Simulation summary

According to r²SCAN+U, LiMg2Ni4AlO8 (space group I4/mmm) has a largest atomic moment of 1.65 μB, a magnetisation of 0.00 T and a lead of parallel spins over the best other order of -126 meV per magnetic atom.

According to r²SCAN, VMnCo4Ge2 (space group I41/amd) has a largest atomic moment of 3.43 μB, a magnetisation of 1.00 T, a size of the spin polarisation at Fermi level of 100 % and a lead of parallel spins over the best other order of 123 meV per magnetic atom.

At the r²SCAN level, MgFe2As2 (space group P-4m2) shows a largest atomic moment of 2.97 μB, a magnetisation of 0.00 T and a lead of parallel spins over the best other order of -233 meV per magnetic atom.

According to r²SCAN, TiNb3 (space group Fm-3m) has a largest atomic moment of 0.69 μB, a magnetisation of 0.21 T, a size of the spin polarisation at Fermi level of 2 % and a lead of parallel spins over the best other order of 7 meV per magnetic atom.